Calculated properties

Calculations on orthorhombic Li₃WO₃N (#31) (temperature: 300) with Boltzmann equation in PET-MAD, on a structure that the potential relaxed and DFT didn't yield a relative coherence contribution to the lattice thermal conductivity at 300 K (BTE, machine-learned potential) of 3 %, a relative weight of the four-phonon channel in the scattering of phonons that carry heat, from MLIP-based Boltzmann transport at 300 K of 5 %, a phonon MFP at 50% of cumulative κL at 300 K from the Boltzmann transport equation with an MLIP of 55.2 nm, a lattice contribution to the a-axis thermal conductivity at 300 K (MLFF + BTE) of 10.59 W/m-K, a phononic thermal conductivity κph parallel to the crystallographic b axis at 300 K from the BTE with a machine learning potential (MLP) of 9.43 W/m-K and a c-axis κ_lat at 300 K from Boltzmann transport with a machine-learned force field of 14.80 W/m-K.